First-principles data

| crystal | space group | case | theory | remark | result |
|---|---|---|---|---|---|
| sinoite (disilicon dinitride oxide) | - | zinc atom occupying a silicon lattice site | HSE06 | - | shortest Zn–O bond length, q = +2 1.79 angstrom; displacement of Zn from the lattice site in charge state +2 1.31 angstrom; shortest Zn–O bond length, q = +1 1.80 angstrom; displacement of Zn from the lattice site in charge state +1 0.19 angstrom; shortest Zn–O bond length, q = 0 1.82 angstrom; displacement of Zn from the lattice site in charge state 0 0.19 angstrom |
| an isolated pair of neutral Ne and Mg atoms | - | lowest electronic state found, spin-unrestricted | scalar-relativistic CCSD(T) | unlike r2SCAN's | number of excess majority-spin electrons at a distance of 0.1 Å 4 |
| gas-phase reaction IrCp(C2Me2)(CO) → IrCp(CO) + butyne | - | C2Me2: 2-butyne, butyne: 2-butyne | ωB97M(2)//PBE0-D3(BJ) | not checked against measurements; a ground state's spin is unsure | bond-breaking enthalpy at 298 K 255.5 kJ/mol |
| clean Ru(0001) surface | - | reaction Hthd → thd* + H* (by O-H scission; Hthd = 2,2,6,6-tetramethyl-3,5-heptanedione (enol)), 1.57 nm² cell | RPBE//r2SCAN+rVV10 | not checked against measurements | annealed-surface reaction energy, separated reactants to adsorbed products 0.68 eV |
| clean Mo(110) surface | - | inhibitor layer of trimethylamine (bound by NMe3 → C3H8N* + ½ H2), 1.54 nm² cell | rev-vdW-DF2//r2SCAN+rVV10 | r2SCAN+rVV10 missed its lab check on layers' densities and losses; its electronic state is in doubt | saturation uptake per unit area, until sites run out or further molecules gain over 1.1 eV less than the first 3.3 molecules per nm² |
| amorphous In-Ga-Zn oxide (In:Ga:Zn = 4:2:3) | - | Zn atom (bonded to 4 O at 1.93 to 2.00 Å) (the lower in coupling of 2 such), defect-free, quenched sample 3 | r2SCAN | such values missed their lab check; a learned potential made the glass | ⁶⁷Zn NQCC (C_Q) -11.0 MHz; asymmetry parameter of the nuclear quadrupole interaction 0.72 |
| alpha-quartz germanium(IV) oxide | P3_121 | vacancy-vacancy pair (Va_O–Va_O), charge -1, spin 1/2, about C2 symmetry, nucleus: O with 2 Ge at 1.73 to 1.75 Å, 6.28 Å from the atom with the most spin, mean of 2 alike | r2SCAN on HSE06 geometries | in a test radical the isotropic part was over 25% off the all-electron value | ¹⁷O A_iso -6.45 MHz; A_dip(¹⁷O) (A∥ = A_iso + 2A_dip) -0.57 MHz |
| 2×1-reconstructed Si(001) with unrebonded SB steps, otherwise H-terminated | - | reaction SiHCl(g) → SiHCl* (addition to dangling bonds; the Si atom bridges the two sites) at two neighbouring atoms of a step's edge (bare Si and bare Si), 4.73 nm² cell | r2SCAN+rVV10 | this method missed its lab check on barriers; a spin crossing wasn't calculated; no saddle was found | Ea from the start of the path 0.00 eV |
| Ga vacancy with extra H near the interface of a-HfO2 deposited on a-InGa3Zn2O8 | - | 3.0 Å into the amorphous InGa3Zn2O8 from interface 1 | HISS | one site in one model; a metastable level in HSE06; the passivant doesn't stay bonded at the defect; the defect moves or rebonds away from this site; includes a wider rearrangement of the stack; its depth differs with its charge; the same calculation in HSE06 missed its lab check | (+2/+1) charge transition level above the VBM of amorphous InGa3Zn2O8 1.39 eV |
| O vacancy with added N near the amorphous Al2O3/amorphous InGa3Zn2O8 interface | - | 2.6 Å into the amorphous InGa3Zn2O8 from interface 1 | TASK | one site in one model; shallow levels aren't counted; includes a wider rearrangement of the stack | thermodynamically stable charge state with EF at the valence band maximum of amorphous InGa3Zn2O8 2 e; defect charge state with the Fermi level at the conduction band edge of amorphous InGa3Zn2O8 -1 e |
| bare Cu(111) | - | 1,2-ethanedithiol adsorbed, 0.88 nm² cell | transition-state theory on optB88-vdW//r2SCAN+rVV10 | not checked against measurements | Arrhenius desorption activation energy of the intact molecule at 250 °C 0.87 eV; log10 k_des (k_des in s⁻¹) for desorption of the intact molecule at 150 °C 6.8; log10 k_des (k_des in s⁻¹) for desorption of the intact molecule at 250 °C 8.8; log10 k_des (k_des in s⁻¹) for desorption of the intact molecule at 350 °C 10.1; log10 k_des (k_des in s⁻¹) for desorption of the intact molecule at 450 °C 11.0 |
| amorphous In-Ga-Zn-O (In:Ga:Zn = 1:3:2) | - | Zn atom (bonded to 4 O; 2.48 Å from the defect) at an O vacancy holding two H (charge +2; as one H on metal and a hydroxyl; the missing O was bonded to 2 Ga and 1 Zn; nearest metals Ga at 1.7 Å, Zn at 1.9 Å, Ga at 2.5 Å, Ga at 3.1 Å and In at 3.5 Å) | LAK on r2SCAN geometries | such values missed their lab check; a learned potential made the glass | ⁶⁷Zn NQCC (C_Q) -17.5 MHz |